Calculated properties

a free-standing (101) slab of polar orthorhombic (Pca21) HfO$_2$ with 12 cation layers (polar axis along c, 3 H$_2$O adsorbed on each surface and 1 H⁺ transferred from the positive to the negative surface per 36 Å² cell) was studied in one-shot HSE06 on r2SCAN+rVV10 orbitals and geometries (remark: not checked against measurements; the bare film is only metastable), where its energy change per cell on H$_2$O uptake, relative to the bare film (negative if favourable) equals -9.611 eV.

a free-standing (010) slab of polar orthorhombic (Pca21) Hf$_{0.5}$Zr$_{0.5}$O$_2$ with 6 cation layers (spontaneous polarization along c, Hf/Zr/Hf/Zr plane sequence, top and bottom surfaces each with 1 HCl added per 27 Å²) was studied in HSE06 on r2SCAN+rVV10 geometries (remark: not checked against measurements; the bare film is only metastable), where its binding energy per adsorbed HCl relative to the pristine film (negative for favorable binding) equals -1.886 eV.

a free-standing (001) film of 6 cation layers cut from tetragonal (P42/nmc) ZrO2 (indexed on a 3.6 × 3.6 × 5.2 Å cell, with 2 HCl taken up on each face per 26 Å² cell) was studied in HSE06 on r2SCAN+rVV10 geometries (remark: not checked against measurements; the bare film is only metastable), where its binding energy per adsorbed HCl relative to the pristine film (negative for favorable binding) equals -1.098 eV.